crystal & symmetry & case & experiment & functional & remark & result \\
\hline
Al$_{2}$B$_{3}$N$_{5}$ & I$\bar{4}$m2 & substitutional In on the B site (site 2 of 2), 16.7% In-doped & - & SCAN & - & computed max. energy gap near E$_{F}$ 3.014 eV; computed electronic gap between occupied and empty levels 3.014 eV \\
MgVO$_{3}$ & Cmcm & substitutional Mn on the vanadium site, 1 out of 8 & - & HSE06 & - & computed max. energy gap near E$_{F}$ 2.278 eV; computed electronic gap between occupied and empty levels 2.278 eV; total spin magnetic moment of the cell 10 μB; largest local spin magnetic moment μ$_{spin}$ 3.201 μB \\
Al$_{5}$NAs$_{4}$ & Cm & neutral F in an interstitial position, 30 atoms per supercell & - & HSE06 & - & computed max. energy gap near E$_{F}$ 1.584 eV; computed electronic gap between occupied and empty levels 0.000 eV \\
WMoSSe$_{3}$ & Pmm2 & neutral S-on-Se antisite defect (site 2 of 3), 48 atoms per supercell & - & r²SCAN+rVV10 & - & computed max. energy gap near E$_{F}$ 1.037 eV; computed electronic gap between occupied and empty levels 1.037 eV \\
Rb2PtTe2 & C2/m & Li substituting for Pt, 1 in 7 & - & r²SCAN+rVV10 & - & computed max. energy gap near E$_{F}$ 1.118 eV; computed electronic gap between occupied and empty levels 0.000 eV \\
strontium selenite (SrSeO$_{3}$) & Pnma & - & - & sX-LDA & - & computed max. energy gap near E$_{F}$ 4.989 eV; computed electronic gap between occupied and empty levels 4.989 eV \\
Fr$_{3}$IrF$_{6}$ & Fm$\bar{3}$m & - & - & HSE06 & - & computed max. energy gap near E$_{F}$ 3.996 eV; computed electronic gap between occupied and empty levels 3.996 eV \\
Ga$_{5}$P$_{3}$Se$_{3}$ & Pm & substitutional I on the Se site (3-fold site), 1 out of 9 & - & HSE06 & - & computed max. energy gap near E$_{F}$ 1.548 eV; computed electronic gap between occupied and empty levels 0.000 eV \\
KH$_{3}$Cu$_{2}$P$_{2}$O$_{8}$F$_{2}$ & C2/m & neutral F interstitial, 36 atoms per supercell & - & LDA & - & computed max. energy gap near E$_{F}$ 3.423 eV; computed electronic gap between occupied and empty levels 0.000 eV \\
BaB$_{2}$PbO$_{6}$ & R$\bar{3}$ & substitutional H on the O site, 1 out of 24 & - & HSE06 & - & computed max. energy gap near E$_{F}$ 1.739 eV; computed electronic gap between occupied and empty levels 1.171 eV; total spin magnetic moment of the cell 1 μB; largest local spin magnetic moment μ$_{spin}$ 0.191 μB \\
Mg$_{4}$SSe$_{3}$ & Pmn2$_{1}$ & substitutional Cl on the S site, 1 out of 4 & - & LDA & - & computed max. energy gap near E$_{F}$ 2.418 eV; computed electronic gap between occupied and empty levels 0.000 eV \\
AgCrTiS$_{4}$ & P2 & - & - & HSE06 & - & computed max. energy gap near E$_{F}$ 1.026 eV; computed electronic gap between occupied and empty levels 1.026 eV; largest local spin magnetic moment μ$_{spin}$ 2.936 μB \\
silica (SiO$_{2}$) & P1 & substitutional Sb on the Si site (site 1 of 4), 1 out of 16 & undoped SiO2 (amorphous, fused silica): band gap 9.0 eV (298 K) & DD-r²SCANH & doubtful & computed max. energy gap near E$_{F}$ 5.579 eV \\
Hg$_{2}$SiS$_{4}$ & I$\bar{4}$ & neutral S vacancy, 35 atoms per supercell & - & N12 & - & computed max. energy gap near E$_{F}$ 1.671 eV; computed electronic gap between occupied and empty levels 1.671 eV \\
tin arsenide (SnAs) & - & substitutional P on the As site in a sheet, 1 out of 18 & - & HISS & - & computed max. energy gap near E$_{F}$ 2.047 eV; computed electronic gap between occupied and empty levels 2.047 eV \\
SrNi$_{2}$As$_{2}$O$_{8}$ & R$\bar{3}$ & neutral Ni vacancy, 52 atoms per supercell & - & r²SCAN+rVV10 & - & computed max. energy gap near E$_{F}$ 2.159 eV; computed electronic gap between occupied and empty levels 0.015 eV \\
Pb7S5SeTe & Imm2 & - & - & r²SCAN & - & computed max. energy gap near E$_{F}$ 0.497 eV; computed electronic gap between occupied and empty levels 0.497 eV \\
MgCd5STe5 & P3m1 & neutral S-on-Te antisite (site 2 of 5), 36-atom cell & - & M06-HF & - & computed max. energy gap near E$_{F}$ 6.270 eV; computed electronic gap between occupied and empty levels 6.270 eV \\
Be2Zn5S4Se3 & R3m & - & - & HSE06 & - & computed max. energy gap near E$_{F}$ 3.050 eV; computed electronic gap between occupied and empty levels 3.050 eV \\
Rb$_{3}$NaW$_{2}$O$_{8}$ & P$\bar{3}$m1 & - & - & HSE06 & - & computed max. energy gap near E$_{F}$ 6.393 eV; computed electronic gap between occupied and empty levels 6.393 eV \\
BaH$_{2}$O$_{7}$Br$_{2}$ & C2/c & substitutional Se on the O site (site 4 of 4), 1 out of 14 & - & r²SCAN & - & computed max. energy gap near E$_{F}$ 2.847 eV; computed electronic gap between occupied and empty levels 2.847 eV \\
Zr$_{3}$PbO$_{8}$ & I$\bar{4}$2m & neutral Pb interstitial, 24 atoms per supercell & - & HSE06 & - & computed max. energy gap near E$_{F}$ 2.440 eV; computed electronic gap between occupied and empty levels 2.440 eV \\
Ag$_{2}$Al$_{2}$Se$_{3}$Te & C2 & substitutional S on the Te site, 1 out of 4 & - & mBJ & - & computed max. energy gap near E$_{F}$ 2.205 eV; computed electronic gap between occupied and empty levels 2.205 eV \\
enargite-type copper thiophosphate & - & substitutional I on the S site (site 2 of 3), 12.5% I-doped & - & HSE06 & - & computed max. energy gap near E$_{F}$ 0.685 eV; computed electronic gap between occupied and empty levels 0.000 eV \\